| Crystal | Symmetry | Case | Method | Remark | Result |
|---|---|---|---|---|---|
| copper | Fm-3m | cleavage fracture on a (111) plane decorated with Fe_Cu substitutional defects, 4.52 Fe per nm² or 1 per 4 primitive cells of the plane, neutral cell, cut between atomic planes 2.06 Å apart | r²SCAN | - | energy per unit area to pull the two half-crystals rigidly apart by 2.2 Å 2.941 J/m2; unrelaxed W_sep at large separation 3.228 J/m2 |
| (10-14)-oriented CoCl₂ surface | - | reaction Co* + 2 Cl* + NMe3(g) → Co vacancy + CoCl2(NMe3)(g) at a top Co atom (originally bonded to 5 Cl), 1.49 nm² cell | r2SCAN+rVV10 | not checked against measurements | overall reaction energy per atom removed 1.41 eV |
| Ti(N(CH3)2)3Cp adsorbed on Al-terminated Al3Ti(110) | - | - | rev-vdW-DF2 | - | ZPE change on adsorption 0.08 eV; Bader charge on the adsorbate (net) -0.24 e; work-function difference between the surface with and without the adsorbate, one adsorbate per 1.87 nm² -1.08 eV; top harmonic vibrational frequency of the adsorbed species 3153 cm-1 |
| CF₃COOH on bare alpha-MoO₃(010) | - | coverage 0.77 per nm², intact | rev-vdW-DF2//r2SCAN+rVV10 | not checked against measurements | adsorption energy E_ads (negative = exothermic) -0.37 eV |
| amorphous Al₂O₃ film surface with an areal OH density of 7.2/nm² | - | reaction [C5H7O2]* + WCl5 → Cl* + [C5H7O2]WCl4 at a full inhibitor layer of acetylacetone (enol) (bound by Hacac + OH* → C5H7O2* + H2O; 3.6 per nm²), 1.11 nm² cell | HSE06-D3(BJ)//r2SCAN+rVV10 | not checked against measurements; one patch of a glass that a learned potential made; the slab has a lower form | E(separated products) − E(separated reactants) -0.37 eV |
| Ba-substituted Pbca ZrO₂ (antipolar orthorhombic), Ba/(all cations) = 3.12%, compensating O vacancy site fraction = 1.56% | - | clamped to the polar phase's (111) plane at +3% biaxial strain, in its own lowest orientation, one quasi-random Zr31BaO63 cell | r²SCAN | not checked against measurements | energy relative to the polar o-phase (Pca2_1) film 9.9 meV per formula unit |
| gaseous CaF2⁻ | - | doublet, anion of: calcium difluoride | ωB97X-D3(BJ) | - | mode 1 harmonic frequency (3 modes sorted low to high) 132 cm-1; mode 2 harmonic frequency (3 modes sorted low to high) 462 cm-1; mode 3 harmonic frequency (3 modes sorted low to high) 497 cm-1 |
| Ta-site Au in amorphous Ru₃₇Ta₃₇N₂₆ | - | mean over sites | PBEsol on r2SCAN geometries | not checked against measurements; a learned potential made the glass; only 1 site gave a value; sites were chosen for an easy hop of the host's atom | energy gained on bringing a Ta vacancy from far away to a neighbouring site -0.27 eV; jump barrier into an adjacent tantalum vacancy 0.97 eV; difference in vacancy-mediated diffusion activation energy from Ta self-diffusion, taken as barrier difference less vacancy binding energy -0.20 eV |
| Mo at the Σ5 (310)[001] symmetric tilt grain boundary in fcc Rh | - | substituting for Rh, 1.09 solute atoms per nm² | PBEsol + Landauer transport | the same calculation in r2SCAN missed its lab check on pure metals' clean boundaries; may not be converged | additional specific resistance due to the solute 0.027 fΩ m²; resistance-area product 0.570 fΩ m²; electron reflection coefficient R (mean) 57.3 %; areal Landauer conductance 1.005 ×10¹⁵ S/m² |
| isolated neutral C–Rh diatomic system | - | lowest electronic state found, the interaction energy over the bare nuclei's repulsion | scalar-relativistic r2SCAN | not checked against measurements | ratio of the interatomic potential to the unscreened nuclear Coulomb repulsion at 0.45 Å 0.0869; ratio of the interatomic potential to the unscreened nuclear Coulomb repulsion at 0.5 Å 0.0717; ratio of the interatomic potential to the unscreened nuclear Coulomb repulsion at 0.6 Å 0.0489; ratio of the interatomic potential to the unscreened nuclear Coulomb repulsion at 0.7 Å 0.0317; ratio of the interatomic potential to the unscreened nuclear Coulomb repulsion at 0.8 Å 0.0195; ratio of the interatomic potential to the unscreened nuclear Coulomb repulsion at 0.9 Å 0.0115 |
| HF + Si(NH₂)(NHSiH₃)₃ reaction yielding SiF(NHSiH₃)₃ + NH₃ in water | - | undissociated molecules at 1 mol/L in pure water, no explicit solvent | r2SCAN-D4/SMD//B3LYP-D4 | checked against only a few measurements; the continuum hydrates HF too weakly | free-energy change ΔG from reactants to products at 25 °C -94.6 kJ/mol |
| EtOH adsorbed on bare InP(110) | - | coverage 0.68 per nm², intact | r2SCAN+rVV10 | - | slab deformation energy 0.09 eV; adsorbate strain energy (distortion/interaction analysis) 0.03 eV; interaction energy between the deformed adsorbate and the deformed surface -1.21 eV; adsorption energy contribution from nonlocal vdW correlation -0.21 eV |
| HfF(OH)₃(g) dissociating to HfF(OH)₂(g) and OH(g) | - | - | PBE0-D3(BJ)//ωB97X-D3(BJ) | not checked against measurements | 0 K bond dissociation energy 5.52 eV |
| a-InGaZnO (In:Ga:Zn = 10:1:1) | - | Zn atom (bonded to 4 O at 1.91 to 2.13 Å), defect-free, quenched sample 1 | r2SCAN with semicore states | such values missed their lab check; a learned potential made the glass | C_Q(⁶⁷Zn) 29.4 MHz |
| splitting of adsorbed CH₃O into adsorbed HCHO and one hydrogen adatom on the silicon-terminated (210) face of HfSi (axis lengths b < c < a) | - | - | rev-vdW-DF2 | - | r(C···H) of the scissile bond in the transition structure 1.71 Å; absolute value of the transition-state imaginary frequency, frozen slab 846 cm-1; total net Bader charge of the adsorbed species in the TS geometry -1.07 e; change in forward activation energy on including zero-point energy -0.19 eV |
| ordered Hf₀.₅Zr₀.₅O₂ | Cmmm | interstitial As (Asᵢ) | G0W0 from r2SCAN + r2SCAN relaxation energies | a lower state may be missing; the carriers may be the host's own; a charge may not be stable; the host's gap may be too narrow; the carriers probably lie mostly on the host's atoms; not converged with the cell's size; not checked against measurements | (5-/4-) CTL above the VBM 5.16 eV |
| non-crystalline In-Ga oxide of metal composition In:Ga = 1:1 | - | O atom (bonded to 3 Ga; 2.73 Å from the defect) at an O vacancy holding one H (charge -1; as H on metal; the missing O was bonded to 1 In and 2 Ga; nearest metals Ga at 1.9 Å, Ga at 2.0 Å, In at 2.2 Å, In at 3.1 Å and Ga at 3.2 Å) | r²SCAN | not checked against measurements; a learned potential made the glass; it may ionize in a larger cell; metals trap two of the electrons, and in HSE06 such forms are almost never as stable as charge +1; without the cell's charged background, about 0.2 eV higher per unit of positive charge; with the core hole its sign may differ | initial-state O 1s core-level shift (CLS) from the mean O binding energy in the defect-free film 0.25 eV; initial-state oxygen 1s core-electron binding energy minus that of the same atom without the defect -0.11 eV |
| gas-phase dissociative attachment (e + Ru(C₂H₄)(CO)₂ → C₂H₄ + Ru(CO)₂⁻) | - | - | ωB97M-V//ωB97X-D3(BJ) | not checked against measurements | 0 K thermochemical limit for the reaction 0.32 eV |
| lone potassium adatom on suspended monolayer 1H-WS₂ with one W and three of its coordinating S atoms missing, cut from the upper surface | - | where it lands from above, in a periodic sheet of 77 atoms | r2SCAN+rVV10 | - | highest occupied level relative to vacuum on the atom side -4.53 eV; LUMO energy relative to the vacuum level on the atom's side -4.19 eV |
| InGaZnO₄ (amorphous, low density, 5.53 g/cm³) | - | Ga atom (neighbours O at 1.85, 1.89, 1.92 and 2.04 Å; H at 1.68 Å; nearest metal In at 2.98 Å; 1.68 Å from the defect) at an O vacancy holding one H (charge +1; as H on metal; the missing O was bonded to 3 In and 1 Ga; nearest metals Ga at 1.9 Å, In at 2.3 Å, In at 2.4 Å, In at 2.5 Å and In at 3.0 Å) | HSE06 ΔSCF on r2SCAN geometries | not checked against measurements; a learned potential made the glass; without the cell's charged background, about 0.2 eV higher per unit of positive charge | Ga 2p core-level shift (CLS) from the mean Ga binding energy in the pristine film -0.21 eV |
| a-Al₂O₃/a-In₃GaZn₂O₈ interface with a nearby oxygen vacancy | - | 1.4 Å into the amorphous Al2O3 from interface 2, at a site bonded to 3 Al, Fermi level at the VBM of amorphous In3GaZn2O8, against O2 molecules | r²SCAN | one site in one model; includes a wider rearrangement of the stack; not checked against measurements | defect formation energy E_f for q = 0 6.30 eV |
| isolated Al adatom on an unsupported InSe monolayer | - | - | rev-vdW-DF2 | such values missed their lab check | (+/2+) CTL above the VBM -0.63 eV; (+/2+) CTL below the CBM 2.09 eV; absolute (+2/+1) transition level (vacuum level = 0) -6.78 eV |
| LuAgPb | P-62m | r2SCAN structure | r²SCAN | - | resistivity–mean free path product for transport along a, constant-λ approximation 126 ×10⁻¹⁶ Ω m²; ρλ along the c axis at constant λ 53.7 ×10⁻¹⁶ Ω m²; ρ_0λ from the directionally averaged conductivity in the constant-mean-free-path approximation 87.0 ×10⁻¹⁶ Ω m² |
| isolated neutral V–Ba diatomic system | - | lowest electronic state found, spin-unrestricted | scalar-relativistic Hartree-Fock | unlike r2SCAN's | excess of α over β electrons at an interatomic distance of 1.3 Å 5; excess of α over β electrons at an interatomic distance of 1.4 Å 5; excess of α over β electrons at an interatomic distance of 1.5 Å 5; excess of α over β electrons at an interatomic distance of 1.6 Å 5 |
| isolated neutral Sc–Rh diatomic system | - | lowest electronic state found, spin-unrestricted | scalar-relativistic r2SCAN | - | excess of α over β electrons at an interatomic distance of 0.25 Å 0.00; excess of α over β electrons at an interatomic distance of 0.3 Å 0.00; excess of α over β electrons at an interatomic distance of 0.35 Å 0.00; excess of α over β electrons at an interatomic distance of 0.4 Å 2; excess of α over β electrons at an interatomic distance of 0.6 Å 2; excess of α over β electrons at an interatomic distance of 0.7 Å 0.00 |
| gaseous In(OEt)3 | - | name: triethoxoindium | ωB97X-D3(BJ) | - | centre-to-ligand In–O distance 1.973 Å; O–In–O interatomic angle 120 deg |
| Nb-substituted 2H-WSe₂ (P63/mmc, 12.5% of the W sublattice, 2.0×10²¹ dopants/cm³) | - | bulk layered crystal, periodic array of neutral dopants, at the undoped r2SCAN+rVV10 lattice, no spin-orbit coupling | LAK on r2SCAN+rVV10 geometries | not checked against measurements | total moment μ_tot per dopant 0.21 μB; Nb magnetic moment 0.03 μB; magnetic moment μ_NN on the neighbors of Nb 0.01 μB |
| amorphous HfO₂ film surface with an areal OH density of 6.7/nm² | - | reaction O-H* + Hf(MeCp)2Me(OMe) → O-Hf(MeCp)2Me* + MeOH (Hf(MeCp)2Me(OMe) = methoxo(methyl)bis(methylcyclopentadienyl)hafnium) at a full inhibitor layer of butylphosphonic acid (bound by BuPO3H2 + OH* → PC4H10O3* + H2O; 3.3 per nm²), less one molecule per cell,, 1.19 nm² cell, gas at 10 Pa | transition-state theory on ωB97M-V//r2SCAN+rVV10 | not checked against measurements; a product has no bond to the surface, and might desorb; from a constrained structure, not a true saddle; one patch of a glass that a learned potential made; with estimated vibrations | log10 of the site-normalised net rate (s⁻¹) at 150 °C, parallel reactions not considered -1.4; log10 of the site-normalised net rate (s⁻¹) at 250 °C, parallel reactions not considered -1.6; log10 of the site-normalised net rate (s⁻¹) at 350 °C, parallel reactions not considered -2.0 |
| H-terminated Si(001)-(2×1) under −1.5% biaxial strain | - | reaction Si2H6(g) + H* → SiH3* + SiH4(g) (exchange with a surface group; the molecule's Si atom gives one of its own H atoms to the leaving group, and takes the surface's) at a surface Si atom, 2.29 nm² cell | RPBE//r2SCAN+rVV10 | not checked against measurements | E_ads before reaction (negative = bound) 0.41 eV; E(separated products) − E(separated reactants) -0.09 eV; reaction energy ΔE, separated reactants → adsorbed products (before desorption) 0.08 eV; energy needed to release the adsorbed product into the gas phase -0.18 eV |
| O_ad on free-standing ML 2H-MoS₂ at 2% tensile biaxial strain | - | - | HSE06 | not checked against measurements | ΔH_f(q = 0) vs O₂ gas -0.38 eV |
| splitting of the silicon model compound SiH(SiH₃)₂-SiH₃ at the Si-Si bond by H₃PO₄ in water | - | 3 further explicit waters, etchant at 1 mol/L, direct path with no adduct | LC-ωPBE-D3(BJ)/SMD//B3LYP-D4 | this method missed its lab check; the change with temperature is unreliable | log₁₀(k_TST/s⁻¹) per bond (80 °C, [etchant] = 1 M) -11.7; log₁₀(k_TST/s⁻¹) per bond (160 °C, [etchant] = 1 M) -9.1 |
| conversion of NH₃* and Br* to NH₂* and HBr* on the Si-terminated (210) facet of TiSi (unit cell with b < c < a) | - | - | harmonic transition-state theory on rev-vdW-DF2 | this method missed its lab check on barriers | base-10 logarithm of the per-site forward rate constant in s⁻¹ at 200 °C and unit coverages -5.5; base-10 logarithm of the per-site forward rate constant in s⁻¹ at 300 °C and unit coverages -2.5; base-10 logarithm of the per-site forward rate constant in s⁻¹ at 400 °C and unit coverages -0.4; log10 of the backward rate constant in site⁻¹ s⁻¹ at 300 °C and unit coverages 10.1 |